Computed values

At the LDA level, Zr2WTaSi4 [Pm] shows a mean distance between the tantalum site and the 7 closest atoms of 2.661 Å. According to PBE, TaZr3Si2Ge2 [Pm] has a mean distance between the tantalum site and the 7 closest atoms of 2.758 Å. At the PBEsol level, ZrTa3Si4 [Pm] shows a mean distance between the tantalum site and the 7 closest atoms of 2.653 Å. According to PBE, TaZr4Ti3Si8 [Pm] has a mean distance between the tantalum site and the 7 closest atoms of 2.717 Å.